Computed values

unimolecular decomposition of PFCl2(g) to PFCl(g) and Cl(g); PBE0-D3(BJ)//ωB97X-D3(BJ) (remark: not checked against measurements); bond dissociation energy (BDE) at 0 K: 3.44 eV
the gas-phase dissociation WO2(OH)2 → WO2(OH) + OH; B2GP-PLYP-D3(BJ)//ωB97X-D3(BJ) (remark: not checked against measurements); bond dissociation energy (BDE) at 0 K: 5.18 eV
the gas-phase dissociation InMe(SMe) → InMe + SMe; r²SCAN-D4//ωB97X-D3(BJ) (remark: not checked against measurements); bond dissociation energy (BDE) at 0 K: 1.69 eV
the gas-phase dissociation WCl2Br2 → WClBr2 + Cl; CCSD(T)//ωB97X-D3(BJ) (remark: not checked against measurements); bond dissociation energy (BDE) at 0 K: 3.78 eV
the gas-phase dissociation MgHCl → MgH + Cl; PBE0-D3(BJ)//ωB97X-D3(BJ) (remark: not checked against measurements); bond dissociation energy (BDE) at 0 K: 4.74 eV
gas-phase dissociation In(allyl)Me → In(allyl) + CH3; PBE0-D3(BJ)//ωB97X-D3(BJ) (remark: not checked against measurements; a structure keeps a stray imaginary mode); bond dissociation energy (BDE) at 0 K: 0.84 eV
the gas-phase dissociation GeCl2(NMe2)2 → GeCl2(NMe2) + NMe2; r²SCAN-D4//ωB97X-D3(BJ) (remark: not checked against measurements); bond dissociation energy (BDE) at 0 K: 2.61 eV
unimolecular decomposition of IF5(g) to IF4(g) and F(g); PBE0-D3(BJ)//ωB97X-D3(BJ) (remark: not checked against measurements); bond dissociation energy (BDE) at 0 K: 3.60 eV
the gas-phase dissociation SeCl3 → SeCl2 + Cl; PBE0-D3(BJ)//ωB97X-D3(BJ) (remark: not checked against measurements); bond dissociation energy (BDE) at 0 K: 1.29 eV
the gas-phase dissociation AsOI → AsI + O; B2GP-PLYP-D3(BJ)//ωB97X-D3(BJ) (remark: not checked against measurements); bond dissociation energy (BDE) at 0 K: 5.01 eV
gas-phase dissociation MoCpH(CO) → MoH(CO) + Cp; B2GP-PLYP-D3(BJ)//ωB97X-D3(BJ) (remark: not checked against measurements); bond dissociation energy (BDE) at 0 K: 4.45 eV
gas-phase dissociation AlMe(SiMe3) → Al(SiMe3) + CH3; B2GP-PLYP-D3(BJ)//ωB97X-D3(BJ) (remark: not checked against measurements); bond dissociation energy (BDE) at 0 K: 2.18 eV
unimolecular decomposition of SeCl(NH2)(g) to Se(NH2)(g) and Cl(g); r²SCAN-D4//ωB97X-D3(BJ) (remark: not checked against measurements); bond dissociation energy (BDE) at 0 K: 2.60 eV
unimolecular decomposition of InF3(g) to InF2(g) and F(g); PBE0-D3(BJ)//ωB97X-D3(BJ) (remark: not checked against measurements); bond dissociation energy (BDE) at 0 K: 4.18 eV
gas-phase dissociation ZnEt(iPr) → ZnEt + iPr; r²SCAN-D4//ωB97X-D3(BJ) (remark: not checked against measurements); bond dissociation energy (BDE) at 0 K: 2.33 eV
gas-phase dissociation GeMeCl → GeCl + CH3; CCSD(T)//ωB97X-D3(BJ) (remark: not checked against measurements); bond dissociation energy (BDE) at 0 K: 2.71 eV
gas-phase dissociation Hf(NH2)3(NMe2) → Hf(NH2)2(NMe2) + NH2; PBE0-D3(BJ)//ωB97X-D3(BJ) (remark: not checked against measurements); bond dissociation energy (BDE) at 0 K: 4.40 eV
gas-phase dissociation Sn(O)Me2 → Sn(O)Me + CH3; r²SCAN-D4//ωB97X-D3(BJ) (remark: not checked against measurements); bond dissociation energy (BDE) at 0 K: 2.01 eV
the gas-phase dissociation WCl5(PMe3) → WCl4(PMe3) + Cl; PBE0-D3(BJ)//ωB97X-D3(BJ) (remark: not checked against measurements); bond dissociation energy (BDE) at 0 K: 2.70 eV
the gas-phase dissociation TaMe3 → TaMe2 + CH3; PBE0-D3(BJ)//ωB97X-D3(BJ) (remark: not checked against measurements; a ground state's spin is unsure); bond dissociation energy (BDE) at 0 K: 3.11 eV
gas-phase dissociation Mo(cod)(CO)4 → Mo(CO)4 + cod, cod: 1,5-cyclooctadiene; PBE0-D3(BJ)//ωB97X-D3(BJ) (remark: not checked against measurements); bond dissociation energy (BDE) at 0 K: 2.31 eV
unimolecular decomposition of SeOF2(g) to SeOF(g) and F(g); PBE0-D3(BJ)//ωB97X-D3(BJ) (remark: not checked against measurements); bond dissociation energy (BDE) at 0 K: 3.59 eV
gas-phase dissociation BH(OiPr) → BH + OiPr; B2GP-PLYP-D3(BJ)//ωB97X-D3(BJ) (remark: not checked against measurements); bond dissociation energy (BDE) at 0 K: 5.30 eV
the gas-phase dissociation Ir(C5Me5)(C2H4) → Ir(C5Me5) + C2H4; B2GP-PLYP-D3(BJ)//ωB97X-D3(BJ) (remark: not checked against measurements; a ground state's spin is unsure); bond dissociation energy (BDE) at 0 K: 3.19 eV